DFT results

| compound | system | functional | length of the Mo–O(H) bond [Å] | length of the shortest Mo–OH₂ bond [Å] | longest Mo–O(H2O) bond [Å] |
|---|---|---|---|---|---|
| aqueous [Mo(OH)(H2O)5]²⁺ | octahedral, quartet | B3LYP-D4/C-PCM with no outer waters | 1.993 | 2.157 | 2.222 |